PBE run on L12 scandium trialuminide finished: density of states within about 0.2 eV of the Fermi level = 0.340 states/eV per atom, mean Fermi velocity = 6.991 10⁵ m/s
r²SCAN run on TiMoC in P3m1, #156 finished: density of states within about 0.2 eV of the Fermi level = 0.455 states/eV per atom, mean Fermi velocity = 2.019 10⁵ m/s, Drude plasma energy (mean over directions) = 1.706 eV, Drude plasma energy (in the basal plane) = 1.611 eV, Drude plasma energy (along c) = 1.880 eV, resistivity times mean free path, ρλ (mean over directions) = 33.22 10⁻¹⁶ Ω m²
PBE+D3 run on tricopper phosphide in P63/mmc, #194 finished: density of states within about 0.2 eV of the Fermi level = 0.075 states/eV per atom
LDA run on B2 IrAl in Pm-3m, #221, 10 GPa (remark: doubtful) finished: density of states within about 0.2 eV of the Fermi level = 0.247 states/eV per atom
PBE run on B2 MgY in Pm-3m, #221 finished: density of states within about 0.2 eV of the Fermi level = 1.235 states/eV per atom, mean Fermi velocity = 2.936 10⁵ m/s
r²SCAN run on Ti2CIn MAX phase finished: density of states within about 0.2 eV of the Fermi level = 0.291 states/eV per atom
r²SCAN+rVV10 run on Hf2VCN2 in P3m1 finished: density of states within about 0.2 eV of the Fermi level = 0.363 states/eV per atom
r²SCAN run on HfMoCO in P3m1, on the lattice of HfMoCN finished: density of states within about 0.2 eV of the Fermi level = 0.381 states/eV per atom, mean Fermi velocity = 2.314 10⁵ m/s
PBE run on WC-type niobium(III) nitride, 4.5 GPa finished: density of states within about 0.2 eV of the Fermi level = 0.116 states/eV per atom
PBEsol run on TaNbB2 in P-6m2, #187 finished: density of states within about 0.2 eV of the Fermi level = 0.152 states/eV per atom, mean Fermi velocity = 4.761 10⁵ m/s, Drude plasma energy (mean over directions) = 2.658 eV, Drude plasma energy (in the basal plane) = 2.141 eV, Drude plasma energy (along c) = 3.468 eV, resistivity times mean free path, ρλ (mean over directions) = 39.01 10⁻¹⁶ Ω m²
PBEsol run on AlB2-type NbB2 in P6/mmm finished: density of states within about 0.2 eV of the Fermi level = 0.327 states/eV per atom, mean Fermi velocity = 8.349 10⁵ m/s, Drude plasma energy (mean over directions) = 8.502 eV, Drude plasma energy (in the basal plane) = 8.362 eV, Drude plasma energy (along c) = 8.774 eV, resistivity times mean free path, ρλ (mean over directions) = 6.060 10⁻¹⁶ Ω m²
LDA run on IrCuAl2 in P4/mmm, #123 finished: density of states within about 0.2 eV of the Fermi level = 0.257 states/eV per atom, mean Fermi velocity = 7.367 10⁵ m/s
PBEsol run on TaAl2 in I4/mmm, #139 finished: density of states within about 0.2 eV of the Fermi level = 0.639 states/eV per atom, mean Fermi velocity = 5.128 10⁵ m/s, Drude plasma energy (mean over directions) = 6.210 eV, Drude plasma energy (in the basal plane) = 5.948 eV, Drude plasma energy (along c) = 6.703 eV, resistivity times mean free path, ρλ (mean over directions) = 8.596 10⁻¹⁶ Ω m²
PBEsol run on L12 PdCu3 in Pm-3m, -0.8% biaxial strain in the (001) plane finished: density of states within about 0.2 eV of the Fermi level = 0.377 states/eV per atom, Drude plasma energy (mean over directions) = 6.991 eV, Drude plasma energy (in the basal plane) = 7.007 eV, Drude plasma energy (along c) = 6.959 eV, resistivity times mean free path, ρλ (mean over directions) = 8.013 10⁻¹⁶ Ω m², resistivity times mean free path, ρλ (in the basal plane) = 8.065 10⁻¹⁶ Ω m²
SCAN run on L12 TaIr3 in Pm-3m, #221 finished: density of states within about 0.2 eV of the Fermi level = 0.303 states/eV per atom, mean Fermi velocity = 6.869 10⁵ m/s
r²SCAN run on 2H-metallic silver, ε_[1-100] = +3%, uniaxial finished: density of states within about 0.2 eV of the Fermi level = 0.274 states/eV per atom, mean Fermi velocity = 13.83 10⁵ m/s, Drude plasma energy (mean over directions) = 9.181 eV, resistivity times mean free path, ρλ (mean over directions) = 8.555 10⁻¹⁶ Ω m², uniaxial stress, positive in tension = 2.587 GPa [expt.: unstrained Ag (Fm-3m): plasma energy = 9.2 eV (optical constants)]
PBE+SOC run on purple plague (gold dialuminide) in Fm-3m, #225, (110) in-plane biaxial strain of -0.8% finished: density of states within about 0.2 eV of the Fermi level = 0.282 states/eV per atom, mean Fermi velocity = 10.29 10⁵ m/s
LDA run on B2 MgLa, ε_[001] = -2%, uniaxial finished: density of states within about 0.2 eV of the Fermi level = 0.945 states/eV per atom, mean Fermi velocity = 3.964 10⁵ m/s, energy relative to the unstrained cell = 0.786 meV/atom, uniaxial stress, positive in tension = -0.468 GPa
PBEsol run on NbRu2Ti in Fm-3m (remark: doubtful) finished: density of states within about 0.2 eV of the Fermi level = 0.956 states/eV per atom
RPBE run on D022 vanadium trialuminide (remark: doubtful) finished: density of states within about 0.2 eV of the Fermi level = 0.197 states/eV per atom
PBEsol run on Cr3Si-type Nb3Sb, ε_[001] = -3.6%, uniaxial (remark: doubtful) finished: density of states within about 0.2 eV of the Fermi level = 0.470 states/eV per atom
LDA run on ScAg2Mg in Fm-3m, #225 finished: density of states within about 0.2 eV of the Fermi level = 0.648 states/eV per atom, mean Fermi velocity = 5.298 10⁵ m/s
LDA run on B2 LuIr in Pm-3m (remark: doubtful: the k-mesh, or the interpolation on it, may be too coarse) finished: density of states within about 0.2 eV of the Fermi level = 0.203 states/eV per atom, mean Fermi velocity = 2.424 10⁵ m/s
PBEsol run on B2 TiRu in Pm-3m, #221 finished: density of states within about 0.2 eV of the Fermi level = 0.254 states/eV per atom, mean Fermi velocity = 7.363 10⁵ m/s, shear modulus (Hill average) = 116.8 GPa, Young's modulus (Hill average) = 300.5 GPa, elastic constant C11 = 450.3 GPa, elastic constant C12 = 126.4 GPa